BaAu2Al2 (P4/nmm) was studied in OFR2 (remark: doubtful), where its refractive index at 589 nm equals 1.897.

TiSnO4 (P2/c) (1 + 1 superlattice) was studied in GGA-PBEsol (remark: doubtful: two programs disagree under PBEsol), where its refractive index at 589 nm equals 2.653.